{"compound": "ScBa2O4(1 0 0) surface", "space_group": "I4/mmm", "system": "t_film = 10.3 Å", "method": "HSE06", "E_vac − EF [eV]": 5.00}
{"compound": "ordered LaP0.8Sb0.2", "space_group": "C2/m", "method": "PBEsol", "minimum optical phonon frequency ω_min at the Γ point (imaginary modes negative) [1/cm]": 72.78}
{"compound": "Sr2CeO4", "space_group": "Pbam", "system": "(100) surface, 12.1 Å film", "method": "r2SCAN", "calculated bandgap [eV]": 2.30}
{"compound": "Ni3Ag3Sn2", "space_group": "R-3m", "system": "(11-20) surface, 4.3 Å film", "method": "MACE-MPA-0 (machine-learned potential)", "γ_surf [J/m2]": 0.82}
{"compound": "Cu3Ca", "space_group": "R-3m", "method": "optB88-vdW", "density of states N(E) averaged over approximately EF ± 0.2 eV [states/eV per atom]": 0.396, "mean carrier speed at the Fermi energy [10⁵ m/s]": 7.484}
{"compound": "Mg6SeSTe4", "space_group": "Cm", "method": "LAK", "remark": "doubtful: it includes the strain energy of another functional's geometry", "formation energy from the elements [eV/atom]": -1.14}
{"compound": "SnAg4Ba2Ge3", "space_group": "Amm2", "method": "r2SCAN", "volumetric mass density [g/cm³]": 7.218, "⟨dNN⟩ [Å]": 2.824, "unit-cell edge length a [Å]": 6.636, "b lattice parameter [Å]": 6.644, "lattice constant c [Å]": 10.88, "average distance from Sn to its 5 nearest neighbors [Å]": 2.834}
{"compound": "Zn3HgBe2S6(1 0 0) surface", "space_group": "C2", "system": "t_film = 5.6 Å", "method": "r2SCAN", "VBM depth below vacuum [eV]": 6.34}
{"compound": "GaAu2Mn(1 1 0) surface", "space_group": "Fm-3m", "system": "t_film = 6.7 Å", "method": "HSE06", "E_vac − EF [eV]": 4.58}
{"compound": "RuIr3", "space_group": "P63/mmc", "system": "(10-11) surface, 9.6 Å film", "method": "PBEsol", "E_vac − EF [eV]": 4.98}
{"compound": "RhNiF6", "space_group": "R-3", "method": "HSE12s", "calculated bandgap [eV]": 2.77}
{"compound": "Hf3Ti2W", "space_group": "Cmmm", "method": "r2SCAN-L", "volume per atom [Å³/atom]": 19.6}
{"compound": "TiSiO4", "space_group": "F-43m", "system": "neutral Ti antisite on the Si site (Ti_Si), pure-element reservoirs, 24-atom supercell", "method": "r2SCAN+D3(BJ)", "energy of formation [eV]": -0.04}
{"compound": "USiS(1 0 0) surface", "space_group": "P4/nmm", "system": "t_film = 3.7 Å", "method": "r2SCAN+SOC", "remark": "doubtful: it includes the strain energy of another functional's geometry", "γ_surf [J/m2]": 1.00}
{"compound": "AgCa2N(0 0 1) surface", "space_group": "Cmcm", "system": "t_film = 4.9 Å", "method": "SG4", "E_vac − EF [eV]": 2.57}
{"compound": "Ag5Y", "space_group": "F-43m", "method": "r2SCAN+SOC", "density of states N(E) averaged over approximately EF ± 0.4 eV [states/eV per atom]": 0.479}